DFT results

Sn3WO6 [C2/c, no. 15] by HSE06 hybrid DFT -> calculated energy band gap 2.46 eV
CaPbI4 [C2/m, no. 12] by HSE06+D3 -> calculated energy band gap 3.33 eV
BiSnSe2I [Pnma, no. 62] by the study of doping limits (r2SCAN+rVV10, against HSE06's band edges) -> n-type Fermi-level pinning position below the conduction band edge 0.172 eV
Zr2AsTe2 [R-3m, no. 166] by DFT-LDA -> modulus of rigidity (G) 34 GPa, Young's modulus (Y) 84 GPa
rock-salt TaC [Fm-3m] by r2SCAN meta-GGA -> magnetic moment per atom 0.00 μB/atom
CdIn2S4 [Fd-3m] by r2SCAN+rVV10 -> mass per unit volume 4.86 g/cm^3, energy relative to competing phases -43 meV atom⁻¹, cohesive energy 3.51 eV per atom [expt.: density = 4.93 g/cm³ (spinel)]
(311) HfSi26C27 surface [F-43m, no. 216] by r2SCAN meta-GGA (remark: may be polar) -> surface energy 3.65 J m-2
Sr2Ti3O8 [C2/m, no. 12], In_Ti by the study of a defect (r2SCAN, against HSE06's band edges) -> defect formation energy at mid-gap under the most favorable growth conditions 0.99 eV